First-principles data

Formula; Case; Functional; Remark; Result
the reaction SiH2Br2* → SiH2Br* + Br* on Si-terminated HfSi(210) (axes b < c < a); -; optB88-vdW//rev-vdW-DF2; "the same calculation in rev-vdW-DF2 missed its lab check; it probably has a faster way to split"; "activation barrier from the adsorbed reactant 0.28 eV; energy of the transition state relative to the gas-phase reactant -1.72 eV"
Al–EtCp bond-breaking step Al(CH₃CH(CH₂)CH₃)2(EtCp)* → Al(CH₃CH(CH₂)CH₃)2* + EtCp* on Al/Ru-terminated RuAl(110); -; rev-vdW-DF2; "this method missed its lab check; an adsorbate's ring lies on the surface, and has nearly left its metal"; activation barrier from the adsorbed reactant 0.23 eV
surface reaction HF(a) → F(a) + H(a) over Si-terminated Mo₃Si(110) precovered by F at 17.7 per nm²; 1.35 nm² surface supercell; optB88-vdW//rev-vdW-DF2; "the same calculation in rev-vdW-DF2 missed its lab check on clean surfaces' barriers; the surface itself rearranges; the barrier may be too high, as the path starts above the reactants' lowest state; the layer rearranges into a higher form than its reference, and a lower one may exist"; activation barrier from the adsorbed reactant 1.97 eV
the reaction CH3CH2CH2CH* → CH3CH2CH2C* + H* on Co/Si-terminated CoSi2(110); -; optB88-vdW//rev-vdW-DF2; the same calculation in rev-vdW-DF2 missed its lab check; activation barrier from the adsorbed reactant 1.43 eV
reaction Ti(CH3)2(NH3)Cp2* → Ti(CH3)(NH3)Cp2* + CH3* on N/Ti-terminated TiN(100); -; optB88-vdW//rev-vdW-DF2; the same calculation in rev-vdW-DF2 missed its lab check; activation barrier from the adsorbed reactant 0.58 eV
elementary step Ni(C₂H₅)Cl* + * → Ni(C₂H₄)Cl* + H* on Ni₂Al₃(10-11) with Al termination; -; r2SCAN+rVV10//rev-vdW-DF2; "the same calculation in rev-vdW-DF2 missed its lab check; the barrier may be too low, as DFT didn't follow the whole path"; activation barrier from the adsorbed reactant 0.27 eV
the reaction Si2H6* → SiH3SiH2* + H* on Mo(321) precovered with 5.4 Si per nm²; 1.11 nm² cell; r2SCAN+rVV10//rev-vdW-DF2; "the same calculation in rev-vdW-DF2 missed its lab check on clean surfaces' barriers; an adsorbate has partly split; it may split as it lands"; activation barrier from the adsorbed reactant 0.18 eV
reaction Si₃H₈* → SiH₃SiH₂SiH₂* + H* on Ni-terminated δ-Ni₂Si(100) (axes b < a < c) precovered with 2.9 CH₂CHCH₂ per nm²; 1.05 nm² surface supercell; r2SCAN+rVV10//rev-vdW-DF2; "the same calculation in rev-vdW-DF2 missed its lab check on clean surfaces' barriers; the layer rearranges into a higher form than its reference, and a lower one may exist; an adsorbate has partly split; it may split as it lands"; activation barrier from the adsorbed reactant 0.34 eV